First-principles data

Calculations on the reaction Si-O + H2O → Si-OH + H-O of one molecule with one Si-O bond in SiO₂ (amorphous, ordinary density, from bond switching) (single reaction site picked for a low TS: breaking bond 1.62 Å, first shell of attacked Si 4 O, first shell of leaving O 2 Si, angle at leaving atom 122°) with r2SCAN+rVV10 (remark: the glass is a bond-switching model; the attacked bond doesn't fully break) yield a theoretical transition-state band gap at Γ of 6.01 eV and a theoretical zone-center band gap of the reacted supercell of 5.62 eV.
With B3LYP-D4/C-PCM, we obtain for the intermediate in the aqueous cleavage of the Si-N bond of Si(OH)3-NHSiH3 (a cluster model of silicon nitride) by H3PO4 (3 further explicit waters, etchant at 1 mol/L, associative path; at this point: adduct) a silicon–nitrogen separation along the bond to the leaving group of 1.979 Å.
Calculations on the third transition state in the aqueous cleavage of the Si-O bond of Si(OSi(OH)3)F2-OSi(OH)3 (a cluster model of SiO2) by water (3 further explicit waters, in pure water, associative path; at this point: Si-O breaks and H transfer) with B3LYP-D4/C-PCM yield a silicon–oxygen separation along the bond to the leaving group of 1.941 Å and an abs(ν_imag) of 540 cm⁻¹.
With HSE06 on r2SCAN+rVV10 geometries, we obtain for (La,Y):Hf₀.₅Zr₀.₅O₂, tetragonal P42/nmc, 6.25% La plus 6.25% Y cation-site substitution with compensating vacancies on 3.12% of O sites (zero external stress, random alloy modelled by one Hf₁₄Zr₁₄La₂Y₂O₆₂ SQS) (remark: the same calculation in r2SCAN+rVV10 missed its lab check) a total energy difference with respect to the polar Pca2_1 polymorph of -6.6 meV per formula unit.
Calculations on an additional Cu atom in organosilicate glass (SiCOH) containing one CH3 group for every three Si (EF = Eg/2 above the VBM) with PBEsol on r2SCAN geometries (remark: not checked against measurements; the glass is a bond-switching model) yield a ground-state charge state of 1 e.
Calculations on the gas-phase reaction SiCl2 → SiCl + Cl with ωB97M-V//PBE0-D3(BJ) yield a 298 K enthalpy of reaction of 443.6 kJ mol⁻¹.
With HSE06 on r2SCAN geometries, we obtain for a Zn atom (bonded to 4 O; to 5 O without the defect; 2.61 Å from the defect) at an O vacancy (charge 0; the missing O was bonded to 2 In and 2 Zn; nearest metals In at 1.4 Å, Zn at 2.2 Å, Zn at 2.6 Å, Zn at 2.6 Å and In at 2.7 Å) in amorphous InGaZnO_x (In/Ga/Zn molar ratio 5/1/6) (remark: such values missed their lab check; a learned potential made the glass) a ⁶⁷Zn NMR quadrupolar coupling parameter C_Q of 35.9 MHz.
Calculations on the reaction SiH3CH3(g) → SiH2CH3* + H* (dissociative adsorption) at the two atoms of one dimer (bare Ge and bare Ge) on Ge(001)-(2×1) with all other surface sites capped by Cl (surface cell area 2.56 nm²) with HSE06-D3(BJ)//r2SCAN+rVV10 (remark: not checked against measurements) yield an adsorption energy of the reactant before it reacts (negative values mean binding) of -1.04 eV and an overall reaction energy, from the separated reactants to the product of -1.92 eV.
With ωB97M-V/SMD//B3LYP-D4, we obtain for aqueous-phase Zr–N bond scission by F⁻ in the model cluster Zr(OH)₃-NHZr(OH)₃ for the oxidised surface of zirconium nitride (plus 3 explicit H2O, etchant conc. 1 M, route beginning with attachment of the incoming group to the metal) (remark: this method missed its lab check; includes the metal's uptake of water; the metal may hold too few waters; forms with a further bridge, which can be much lower, were left out) an Eel(reactant complex) − Eel(separated reactants) of -208.9 kJ mol⁻¹, a ΔE‡_el (separated reactants → TS1, Zr-F bond formation) of -194.1 kJ mol⁻¹, an electronic energy of the uncleaved intermediate with a new non-water group attached to the metal, relative to the sum of the isolated reactant energies of -244.8 kJ mol⁻¹, an electronic energy of the second saddle point (Zr-N breaking) relative to the separated-reactant asymptote of -192.7 kJ mol⁻¹ and an electronic energy of the product complex relative to the isolated reactants of -278.1 kJ mol⁻¹.
Calculations on perovskite SrTiO3 with 1 La for Sr and 1 Al for Ti in 4 formula units (lowest arrangement found, (001) film at +3% biaxial strain, space group P1, pseudocubic axes a ≤ b) with LDA (remark: not checked against measurements; for one orientation of the dopants; the cell is polar, so this may be a frozen ferroelectric's response; omits the quantum motion that keeps real SrTiO3 non-polar; includes local shifts around the defects) yield a formal-charge ionic polarization of 14.0 μC/cm².
With PBEsol, we obtain for anatase TiO2 with 4 Al for Ti and 4 Sb for Ti in 8 formula units (lowest arrangement found, stress-free, space group P2/c, the ideal anatase cell's axes a ≤ b) (remark: not checked against measurements) a cell parameter a of 3.813 Å, a b lattice parameter of 3.813 Å, a unit cell parameter c of 9.518 Å, a V/Z of 34.60 Å³ and a largest departure of a unit-cell angle from 90° of 0.2 °.
With ωB97M-V//ωB97X-D3(BJ), we obtain for H⁻ formation from gaseous SiHFBrI by electron-induced ion-pair dissociation, leaving SiFBrI⁺ (remark: not checked against measurements) a thermodynamic threshold energy at 0 K of 10.72 eV.
Calculations on Cu substituting for Sc at the coincidence interface of Al3Sc(111) with Ti-terminated TiN(111) (one solute atom per 0.87 nm², matched at 1:4 surface cells, rotated by 0°, TiN strained by -3.4% and -3.4%) with RPBE (remark: the same calculation in r2SCAN missed its lab check; an idealized interface, with no sites tried inside the TiN; the conductor would break within itself first) yield a free-surface minus interface segregation energy per solute atom (Rice-Wang, negative = embrittling), with the solute on the TiN fracture surface of 1.21 eV.
Calculations on a Zn atom (bonded to 4 O at 1.93 to 2.05 Å) (the higher in coupling of 2 such) in amorphous InGaZnO_x (In/Ga/Zn molar ratio 1/3/2) (no defects, quench #2) with r2SCAN (remark: such values missed their lab check; a learned potential made the glass) yield a ⁶⁷Zn NMR quadrupolar coupling parameter C_Q of 25.4 MHz and an electric field gradient asymmetry parameter of 0.67.
With CCSD(T)//ωB97X-D3(BJ), we obtain for the gas-phase dissociation RhF(CO)3 → Rh(CO)3 + F (remark: not checked against measurements) a BDE(0 K) of 4.37 eV.
Calculations on a pseudomorphic Pd film on Re(0001) (2 ML thick) with r2SCAN+rVV10 yield a workfunction of 5.35 eV, a nearest-neighbor distance from the first layer to substrate Re of 2.69 Å, a Bader charge per atom in the first layer of -0.12 e, a magnitude of the Hirshfeld spin moment per top-layer atom of 0.00 μB and a top-layer εd relative to EF of -1.82 eV.
With r2SCAN ΔSCF on r2SCAN+rVV10 geometries, we obtain for an In atom (in C6H15InN; bonded to 2 C, and to 3 Cu of the surface) of reacted (3-dimethylaminopropyl)dimethylindium (split into C6H15InN (on Cu) and CH3 (on Cu)) on pristine Cu(111) (areal coverage of 1.14 per square nanometer) (remark: its lab check passed, but had no case like this; its calibration, in a metal, may not carry over; other products may be lower) an In 3d5/2 BE (vs. EF, one-point calibration to experiment) of 443.70 eV.
Calculations on SiCl₃CH₂CHCH₂* dissociation to SiCl₂CH₂CHCH₂* + Cl* on the CoSi(100) surface exposing both Co and Si with harmonic transition-state theory on RPBE//rev-vdW-DF2 (remark: an adsorbed state has a lower form, perhaps behind a barrier; DFT didn't follow the whole path) yield a lg(k_fwd/s⁻¹) at 200 °C of 7.4, a lg(k_fwd/s⁻¹) at 300 °C of 8.2 and a lg(k_fwd/s⁻¹) at 400 °C of 8.8.
Calculations on an O atom (bonded to 4 In; to 3 In without the defect; 3.98 Å from the defect) at an O vacancy holding one H (charge -1; as H on metal; the missing O was bonded to 3 In and 1 Zn; nearest metals In at 1.7 Å, In at 2.0 Å, In at 2.3 Å, In at 3.5 Å and In at 3.9 Å) in amorphous In-Ga-Zn oxide (In:Ga:Zn = 10:1:1) with r2SCAN (remark: not checked against measurements; a learned potential made the glass; it may ionize in a larger cell; metals trap two of the electrons, and in HSE06 such forms are almost never as stable as charge +1; without the cell's charged background, about 0.2 eV higher per unit of positive charge; with the core hole its sign may differ) yield an O 1s binding energy shift without final-state effects, relative to the O average in the defect-free film of 0.02 eV and an initial-state contribution to the O 1s binding energy shift, referenced to the same atom with no defect present of 0.03 eV.
Calculations on an ordered monolayer of the thiol C12H23F3S (R-SH → RS* + H*, R = 12,12,12-trifluorododecyl, H* on a surface anion) on α-Al₂O₃ (surface orientation (0001), no adsorbates) (coverage 3.83 molecules nm⁻², 3 per surface cell) with r2SCAN+rVV10 on rev-vdW-DF2 geometries (remark: this kind of calculation missed its lab check; such changes were mostly too negative; includes a rearrangement of the surface; a surface atom has sunk, which raises the work function, and another form may be as low) yield a coating-induced work function change Δφ from the vacuum level shift under flat-band conditions of 3.53 eV.
Calculations on gaseous Te(tBu)F (name: (tert-butyl)fluorotellurium) with ωB97M-V//ωB97X-D3(BJ) yield a change in cation energy upon geometry optimization from the neutral structure of -0.08 eV and an anion relaxation energy (E_relaxed − E_neutral geometry) of -0.77 eV.
Calculations on an N atom (bonded to C) of gaseous hydrogen cyanide (HCN) (free gas-phase molecule) with r2SCAN ΔSCF on r2SCAN+rVV10 geometries yield a N 1s core ionization energy (vacuum-level reference, calibrated using one measured peak) of 406.67 eV, a XPS chemical shift of N 1s vs. N bonded to 3 H in NH₃(g) of 1.15 eV, an initial-state N 1s chemical shift referenced to N bonded to 3 H atoms in the free NH₃ molecule of 1.22 eV and a final-state contribution to the N 1s core-level shift relative to N bonded to 3 H in gas-phase NH₃ of -0.07 eV.
With r2SCAN+rVV10, we obtain for a surface Ru atom (bonded to 2 O and 9 Ru, and to Ti of the adsorbate; 1.3 Å below the adsorbate-free surface's top heavy atom) beside reacted TiCl4 (split into Cl3Ti (on O and Ru) and Cl (on Ru)) on Ru(0001), with a quarter layer of O in hcp hollows (2×2) (coverage 0.99 per nm²) (remark: other products may be lower) a shortest Ru–O bond of 2.17 Å, a largest bond length d(Ru–O) of 2.25 Å, a smallest bonded Ru–Ru distance of 2.53 Å, a longest Ru–Ru bond length of 2.78 Å and a Ru–Ti bond length to the adsorbate of 2.67 Å.
With LAK on r2SCAN geometries, we obtain for the 3C polytype of SiC (F-43m) with bismuth substituting for 3.12% of the silicon at a dopant density of 1.5×10²¹ cm⁻³ (neutral dopants on a regular lattice, r2SCAN cell of the dopant-free crystal, SOC off) (remark: not checked against measurements) an EF − EC of 0.608 eV.
With RPBE//rev-vdW-DF2, we obtain for CHOH* dissociation to HCO* + H* on the CoAl(110) surface exposing both Al and Co (remark: not checked against measurements) a ΔrE for separately adsorbed species of -0.99 eV.
With LC-ωPBE-D3(BJ)/SMD//B3LYP-D4, we obtain for the wet-etch step in which aqueous HF and H₃O⁺ together break the Si-O bond of SiH(OSiH₃)₂-OSiH₃ (a cluster representing HSQ) (associative alternative to the most favorable pathway found, 1 M etchant as a preformed complex, 3 added explicit waters) (remark: this method missed its lab check) a Gibbs free energy barrier at 25 °C (largest rise from the reactants or any preceding minimum) of 79.1 kJ mol⁻¹.
With transition-state theory on r2SCAN+rVV10, we obtain for the reaction [C2H5O]* + HfCl4 → Cl* + [C2H5O]HfCl3 at a full inhibitor layer of ethanol (bound by EtOH + OH* → C2H5O* + H2O; 4.7 per nm²), less one molecule per cell, on a-Ta₂O₅ with an OH site density of 4.7 sites/nm² (1.27 nm² slab cell, gas phase at 10 Pa) (remark: not checked against measurements; an upper limit; one patch of a glass that a learned potential made; the slab has a lower form; with estimated vibrations) a base-10 logarithm of the per-site net rate in s⁻¹ at 150 °C, assuming no competing reactions of 4.1, a base-10 logarithm of the per-site net rate in s⁻¹ at 250 °C, assuming no competing reactions of 4.1 and a base-10 logarithm of the per-site net rate in s⁻¹ at 350 °C, assuming no competing reactions of 4.0.
Calculations on an adlayer of C2H5 on Rh(111) (1.01 nm² cell) with rev-vdW-DF2 (remark: a forced packing, past saturation) yield a work function at a coverage of 9.9 per nm² of 3.74 eV and a layer-averaged Bader charge of the adsorbates at a surface density of 9.9 nm⁻² of -0.15 e.
Calculations on an In atom (bonded to 5 O; to 6 O without the defect; 2.50 Å from the defect) at an O vacancy (charge +2; the missing O was bonded to 3 In; nearest metals In at 2.3 Å, In at 2.5 Å, In at 2.7 Å, In at 3.2 Å and Ga at 3.5 Å) in InGaZnO₄ quenched into the amorphous state at 270 K ps⁻¹ with r2SCAN (remark: not checked against measurements; a learned potential made the glass; without the cell's charged background, about 0.2 eV higher per unit of positive charge; with the core hole its sign may differ) yield an In 1s binding energy shift without final-state effects, relative to the In average in the defect-free film of 0.17 eV and an initial-state contribution to the In 1s binding energy shift, referenced to the same atom with no defect present of 0.20 eV.
Calculations on gaseous NiHBr (name: bromohydridonickel) with ωB97X-D3(BJ) yield a ZPVE of 0.158 eV.
With r2SCAN, we obtain for P substituting for Si at the (110) twin boundary in MnP-type NiSi (one solute atom per 0.68 nm²) (remark: not checked against measurements; the fracture surfaces are metastable) an effect of solute on work of separation, per solute atom, Rice-Wang (positive = cohesion-enhancing, negative = embrittling), without solute rearrangement to other surface sites of -0.70 eV, an areal change in separation energy caused by the solute, with no solute rearrangement to other sites on the fracture surface of -0.16 J/m2 and an as-cleaved fracture-surface segregation energy relative to substitutional solute in bulk NiSi (negative = attractive) of -0.80 eV.
Calculations on SiCl₃N(CH₃)₂(ads) → SiCl₂N(CH₃)₂(ads) + Cl(ads) on Si-terminated tetragonal MoSi₂(112) with RPBE//rev-vdW-DF2 (remark: not checked against measurements) yield a ΔrE for separately adsorbed species of -1.25 eV.